| Compound | System | Theory | Remark | Result |
|---|---|---|---|---|
| a-InGaZnO<sub>4</sub> obtained at a quenching rate of 270 K ps⁻¹ | H on metal at an O vacancy holding one H (charge -1; with two electrons trapped on metals) | r2SCAN meta-GGA | such values missed their lab check, which had only other elements; a learned potential made the glass; most sites may ionize in a larger cell; some sites aren't minima in HSE06; some sites include a lasting rearrangement of the glass; most sites are probably less stable than at charge +1 | size of the quadrupole coupling C_Q of ²H (mean over the 3 sites where it's bonded to 2 Zn) 0.068 MHz |
| amorphous Ga-Zn oxide (Ga:Zn = 1:2) | H on metal at interstitial H (charge -1) | LAK on r2SCAN geometries | such values missed their lab check, which had only other elements; a learned potential made the glass; some sites include a lasting rearrangement of the glass; most sites probably have a lower form | size of the quadrupole coupling C_Q of ²H (mean over the 16 sites where it's bonded to 2 Zn) 0.064 MHz |
| In<sub>2</sub>O<sub>3</sub> in the amorphous phase | H on metal at an O vacancy holding one H (charge +1) | r2SCAN meta-GGA | such values missed their lab check, which had only other elements; a learned potential made the glass; some sites include a lasting rearrangement of the glass | size of the quadrupole coupling C_Q of ²H (mean over 21 sites) 0.047 MHz; size of the quadrupole coupling C_Q of ²H (lowest of 21 sites) 0.025 MHz; size of the quadrupole coupling C_Q of ²H (highest of 21 sites) 0.065 MHz; scatter (1σ) of the size of the quadrupole coupling C_Q of ²H (over 21 sites) 0.012 MHz; size of the quadrupole coupling C_Q of ²H (mean over the 15 sites where it's bonded to 2 In) 0.048 MHz; size of the quadrupole coupling C_Q of ²H (mean over the 5 sites where it's bonded to 3 In) 0.043 MHz |